First-principles data

Compound & Space group & System & Method & Remark & Result \\
\hline
β-gallium oxide & #12 & Zn–vacancy defect pair (Zn$_{Ga}$–V$_{O}$), charge 0, spin 1/2, on the O site with 3 Ga at a mean 1.91 Å and the Ga site with 6 O at a mean 2.00 Å, about C1 symmetry, nucleus: Zn with 5 O at 1.96 to 2.16 Å, part of the defect, 3.38 Å from the atom with the most spin & HSE06 & this charge is never the stable one & ⁶⁷Zn quadrupolar coupling constant C$_{Q}$ 28.3 MHz; η$_{Q}$ 0.38; Voronoi spin population of the atom 0.064 electrons; s-projected spin magnetization within the atom's PAW sphere 0.003 electrons; p-projected spin magnetization within the atom's PAW sphere 0.005 electrons; integrated d spin density inside the atomic PAW sphere 0.008 electrons \\
amorphous In-Ga-Zn-O (In:Ga:Zn = 1:2:1) & - & O atom (neighbours Zn at 1.91 Å (which has 4 O), Zn at 1.92 Å (4 O), Zn at 1.94 Å (3 O); 2.69 Å from the defect) at an O vacancy with one H 3.4 Å away (charge 0; as H on metal; the missing O was bonded to 1 In, 2 Ga and 1 Zn; the metals nearest to the vacant site are In at 1.8 Å, Zn at 2.0 Å, Ga at 2.5 Å, Ga at 3.2 Å and Ga at 3.3 Å) & HSE06 on r2SCAN geometries & not checked against measurements; a learned potential made the glass; this form is never the stable one in HSE06 & ¹⁷O Fermi contact term -48.4 MHz; smallest-magnitude ¹⁷O A-tensor principal component -36.9 MHz; ¹⁷O hyperfine principal value (intermediate in magnitude) -37.1 MHz; principal ¹⁷O HFCC (largest in magnitude) -71.3 MHz \\
hydroxylated α-cristobalite SiO$_{2}$(101) (single silanols, 4.9 OH/nm²) & - & band of the O-H stretch of hydrogen-bonded OH bonded to Si (the lower in wavenumber of 2 such; 2 modes per cell) at the reacting site after the step Ge-O-H* + HfCl4 → Ge-O-HfCl3* + HCl (earlier: GeCl4 binds at O-H and loses Cl as HCl, then H2O replaces the grafted group's Cl with OH, releasing HCl (three times)), 1.6 nm² cell & r2SCAN+rVV10 & the product may have lower forms & mean internuclear distance r of the bonds taking part in the stretch 0.977 Å; bond-projected interatomic force constant in Cartesian coordinates 41.9 eV/Å²; hydrogen-bond H···acceptor distance (Cl or O acceptor) 1.99 Å \\
amorphous In-Ga-Zn-O (In:Ga:Zn = 5:1:6) & - & Zn atom (with a share of the trapped electrons; neighbours O at 1.95, 1.96 and 2.05 Å; nearest metal Ga at 2.65 Å; 1.91 Å from the defect) at an O vacancy holding one H (charge -1; as H on metal; the missing O was bonded to 1 In, 1 Ga and 2 Zn; nearest metals Ga at 1.5 Å, Zn at 1.9 Å, In at 2.0 Å, Zn at 2.7 Å and Zn at 2.8 Å) & r²SCAN & such values missed their lab check; a learned potential made the glass; it may ionize in a larger cell; metals trap two of the electrons, and in HSE06 such forms are almost never as stable as charge +1 & zinc-67 quadrupolar coupling C_Q -17.0 MHz; asymmetry parameter η of the electric field gradient tensor 0.46 \\
cubic indium oxide & - & In-site Ag (Ag$_{In}$), on the In site with 6 O neighbours at a mean 2.19 Å, net spin 0 μB at charge 0 and 1 μB at charge -1 & HSE06 & the host also self-traps holes; such energies were too low in their lab check & vertical transition energy for radiative hole capture, initial charge state -1 0.96 eV \\
clean h-La$_{2}$O$_{3}$(0001) surface & - & surface O atom (bonded to O and 4 La; 2.2 Å below the adsorbate-free surface's top heavy atom) beside reacted ClF3 (split into ClF (on La) and 2 × F (on La)), coverage 0.83 per nm² & r2SCAN ΔSCF on r2SCAN+rVV10 geometries & its lab check passed, but had no case like this; other products may be lower; a little less sure, as it converged slowly & O 1s BE (vs. E$_{vac}$ of the adsorbate-free surface, one-point calibration to experiment) 536.17 eV \\
silicon & - & Sn–C defect pair (Sn$_{Si}$–C$_{i}$), net spin 0 μB at charge 0 and 1 μB at charge -1 & r²SCAN & such energies were too low in their lab check & vertical optical ionization energy, electron to the conduction band, initial charge state -1 0.10 eV; vertical transition energy for radiative hole capture, initial charge state -1 0.67 eV \\
4H-silicon carbide & #186 & Be–O defect pair (Be$_{Si}$–O$_{i}$), 4H polytype, charge 0, Cs symmetry, local vibrational mode: the highest of 2, shared by the defect's Be and O & r²SCAN & - & harmonic vibrational frequency 1100 cm^-1; harmonic wavenumber for a supercell of 96 lattice sites with single-k-point sampling 1102 cm^-1; ¹⁸O-labelled mode wavenumber in the harmonic approximation (label replacing the ¹⁶O of the defect) 1081 cm^-1; ω$_{harm}$ (one ¹²C → ¹³C, 1.71 Å from defect Be) 1099 cm^-1 \\
IGZO & #10 & W–Zn defect pair (W$_{In}$–Zn$_{Ga}$), Ga and Zn ordered in rows, charge +1, spin 1/2, on the In site with 6 O at a mean 2.19 Å, about C1 symmetry, nucleus: Ga with 5 O at 1.84 to 2.12 Å, 3.63 Å from the atom with the most spin & DD-PBE0 on HSE06 geometries & the isotropic part lacks core polarization & gallium-69 contact hyperfine constant 31.9 MHz; b(⁶⁹Ga) (axial hf term, A∥ = a + 2b) 1.66 MHz \\
sixfold-coordinated site on ScF$_{3}$(100) & - & reaction Sc(py)* + pyridine(g) → Sc(py)2* (py = pyridine) at a top Sc atom (originally bonded to 6 F), 1.62 nm² cell & r2SCAN+rVV10 & not checked against measurements; a state may be metastable & ligand-uptake reaction energy -1.29 eV \\
cyclo-CH$_{2}$CH$_{2}$CH$_{2}$CH$_{2}$CH$_{2}$CH/Ti$_{5}$Si$_{3}$(0001) (Si/Ti termination) & - & - & RPBE//rev-vdW-DF2 & the same calculation in rev-vdW-DF2 missed its lab check; the program warned about an electronic state & E$_{f}$ (vs. CH$_{4}$(g), H$_{2}$(g)) 4.92 eV \\
an extra Re atom in amorphous Ta40W35Si25 & - & relaxed from the largest voids, mean over sites & RPBE on r2SCAN geometries & the same calculation in r2SCAN missed its lab check; a learned potential made the glass; some hops end in hardly any well; other atoms move most in some hops; the glass settled further at some sites; single hops understate the barrier to diffusion & smallest single-jump activation barrier 1.21 eV; E$_{sol}$(TS) of the lowest-barrier hop, ref. bulk Re 1.98 eV \\
pristine β-Si$_{3}$N$_{4}$(0001) & - & C atom (bonded to 3 H and C; 3.5 Å above the adsorbate-free surface's top heavy atom; one of 3 alike) of intact adsorbed Si(OEt)4, coverage 0.67 per nm² & r2SCAN ΔSCF on r2SCAN+rVV10 geometries & not checked against measurements; the surface is metastable, as it has a lower form; partly dissociated, with a bond stretched by over 18% & C 1s BE shift relative to C bonded to 3 H and C in isolated gas-phase Si(OEt)4 0.39 eV; initial-state part of the C 1s shift (relative to C bonded to 3 H and C in gaseous Si(OEt)4) 1.23 eV; final-state (screening) part of the C 1s shift (relative to C bonded to 3 H and C in gaseous Si(OEt)4) -0.84 eV \\
amorphous HfO$_{2}$ surface with OH at an areal density of 6.7 nm⁻² & - & surface Hf atom (bonded to 6 O, and to Cl of the adsorbate; 3.2 Å below the adsorbate-free surface's top heavy atom) beside reacted SiMeCl3 (split into CH3Cl2Si (on O) and Cl (on Hf)), coverage 0.84 per nm² & r2SCAN ΔSCF on r2SCAN+rVV10 geometries & its lab check passed, but had no case like this; one small patch, and a learned potential made the glass; its calibration, in a metal, may not carry over; other products may be lower; less sure for a transition metal in a compound & Hf 4f7/2 BE (vs. E$_{vac}$ of the adsorbate-free surface, one-point calibration to experiment) 20.81 eV \\
gas-phase ligand exchange Rh(hfac)(CO)2 + Zn(C2H5)2 → Rh(C2H5)(CO)2 + Zn(C2H5)(hfac) & - & hfac: hexafluoroacetylacetonate & ωB97X-D3(BJ) & - & newly formed Rh–C bond distance in product 1 2.05 Å; Mayer bond index for the Rh-C bond formed in the first product 0.75; partial atomic charge (Hirshfeld) on Rh in product 1 0.14 e; new Zn–O bond length in the second product 1.98 Å; Mayer bond order (MBO) of the newly formed Zn–O bond in the second product 0.92; charge on the zinc centre in the second product by Hirshfeld partitioning 0.54 e \\
aqueous oxidation of the Si-Si bond of SiH(OH)-SiH2 in the ring SiH(OH)(SiH2)5 (a cluster model of amorphous silicon) by H2O2 & - & 3 further explicit waters, etchant at 1 mol/L, multistep oxidation & ωB97M-V/SMD//B3LYP-D4 & this method missed its lab check & gas-phase electronic contribution to ΔG‡ at 25 °C 14.8 kJ mol⁻¹; continuum solvation contribution to ΔG‡ at 25 °C 22.7 kJ mol⁻¹; ZPE contribution to ΔG‡ at 25 °C -3.9 kJ mol⁻¹; thermal enthalpy term ΔH‡_therm of the Gibbs energy of activation at 25 °C -2.3 kJ mol⁻¹; entropic contribution (−TΔS‡) to the Gibbs free energy of activation at 25 °C 58.1 kJ mol⁻¹ \\